Computed values

Compound; Symmetry; Theory; Average DOS within approximately ±0.2 eV of the Fermi level [states/eV per atom]
Cu3Te2; P4mm; WC; 0.397
hexagonal Cd2Bi; P6_3/mmc, No. 194; r²SCAN; 0.444